DFT results

We ran r2SCAN on Hf2Pd4Cu3 (C2/m) and found that its resistivity times mean free path along worst axis is 23.7 ×10⁻¹⁶ Ω m².
We ran r2SCAN on Mn2N (C2/m) and found that its resistivity times mean free path along worst axis is 42.8 ×10⁻¹⁶ Ω m².
When Ag4Y3Si4 (Immm) is calculated with r2SCAN, the resistivity times mean free path along worst axis is 42.8 ×10⁻¹⁶ Ω m².
We ran r2SCAN on GaPd3Sc (Cmcm) and found that its resistivity times mean free path along worst axis is 19.7 ×10⁻¹⁶ Ω m².
We ran r2SCAN on Mo6NbTa (P4/mmm) and found that its resistivity times mean free path along worst axis is 8.36 ×10⁻¹⁶ Ω m².
We ran r2SCAN on dhcp Gd (P63/mmc) and found that its resistivity times mean free path along worst axis is 528 ×10⁻¹⁶ Ω m².
When Ru5V4Hf (P4/mmm) is calculated with r2SCAN, the resistivity times mean free path along worst axis is 36.0 ×10⁻¹⁶ Ω m².
When Mn3B4 (Immm) is calculated with r2SCAN, the resistivity times mean free path along worst axis is 23.8 ×10⁻¹⁶ Ω m² and the spin polarisation of current is 41 %.
We ran r2SCAN on GaIr2Sc (P4/mmm) and found that its resistivity times mean free path along worst axis is 42.3 ×10⁻¹⁶ Ω m².
We ran r2SCAN on RuRhAcO6 (P312) and found that its resistivity times mean free path along worst axis is 349 ×10⁻¹⁶ Ω m² and its spin polarisation of current is 100 %.
We ran r2SCAN on tricopper silicide (Cu3Si) (Pmmm) and found that its resistivity times mean free path along worst axis is 10.0 ×10⁻¹⁶ Ω m².
We ran r2SCAN on Au3Pd12Mo (P4/mmm) and found that its resistivity times mean free path along worst axis is 25.2 ×10⁻¹⁶ Ω m² and its spin polarisation of current is 2 %.